Computed values

r2SCAN with HSE06 band edges run on IrO2/Ge (100) Schottky junction (remark: this method failed a lab check: a barrier's change between two nitrides or other such compounds on Si or Ge) finished: electron barrier = 0.759 eV, hole barrier = -0.107 eV
r2SCAN run on TcFeAl(001) slab (I4mm, No. 107) finished: surface energy = 2.08 J/m2
r2SCAN+rVV10 run on F-43m AlP (110)/Pnma SnS (100) interface finished: work of separation = 0.611 J/m², shortest distance across = 2.27 Å, interface dipole = 1.18 eV
r2SCAN+rVV10 run on Pca2_1 PtGeSe (010)/I-4 ZnGa2Te4 (100) interface finished: work of separation = 0.466 J/m², shortest distance across = 2.70 Å, interface dipole = 0.601 eV
r2SCAN+rVV10 with HSE06 band edges run on P3_121 Se (10-10)/Cmc2_1 Si2N2O (010) heterojunction finished: valence offset (film less substrate) = 1.31 eV, conduction offset (film less substrate) = -3.76 eV
r2SCAN with HSE06 band edges run on IrZn/a-HfO2 interface (remark: a learned potential made the glass; doubtful) finished: hole barrier = 3.87 eV
r2SCAN+rVV10 with HSE06 band edges run on Fd-3m C (110)/I-42m Cu2ZnSiTe4 (110) heterojunction finished: valence offset (film less substrate) = -0.990 eV, conduction offset (film less substrate) = 3.44 eV
r2SCAN+rVV10 run on Cmcm CrB (010)/R-3m CuAlO2 (01-12) interface (remark: this method failed a lab check: work of separation) finished: work of separation = 2.27 J/m²
r2SCAN+rVV10 with HSE06 band edges run on P42/mnm MgF2(110) on R-3 MgPdF6(21-3-2) finished: valence offset (film less substrate) = 0.283 eV, conduction offset (film less substrate) = 5.68 eV
r2SCAN+rVV10 run on Im-3m Ta (110)/I4/mmm Sr4P2O (001) interface, coincidence cell 3 (remark: this method failed a lab check: work of separation) finished: work of separation = 1.50 J/m²
r2SCAN+rVV10 run on I-4 ZnAl2Te4(001) on P42/mnm GeO2(110), fit 2 finished: work of separation = 0.531 J/m², shortest distance across = 1.87 Å, interface dipole = 0.223 eV
r2SCAN+rVV10 with HSE06 band edges run on P4/nmm SmSF(001) on I41/a AgTcO4(001) (remark: 4f levels left out) finished: valence offset (film less substrate) = 0.902 eV, conduction offset (film less substrate) = 0.424 eV
r2SCAN+rVV10 with HSE06 band edges run on Fm-3m NiSi2 (110)/P2_1/c La2Si2O7 (011) contact (remark: this method failed a lab check: a barrier's change between two metals on one substrate) finished: electron barrier = 4.38 eV, hole barrier = 2.57 eV
HSE06 + SOC run on In0.4375Al0.5Ga0.0625As/Al0.5Ga0.5As on GaAs(001) finished: electron barrier from the first layer into the second = 0.264 eV, hole barrier from the first layer into the second = 0.148 eV, calculated first layer's gap = 1.54 eV, calculated second layer's gap = 1.96 eV
r2SCAN+rVV10 with HSE06 band edges run on SrFI on CdI2 (remark: this method failed a lab check: barrier for holes) finished: hole barrier from the lower sheet into the upper = 0.548 eV
r2SCAN+rVV10 run on R-3c PrAlO3 (10-14)/P2_1/c La2Si2O7 (011) interface, coincidence cell 2 finished: work of separation = 1.12 J/m², shortest distance across = 2.27 Å, interface dipole = 2.13 eV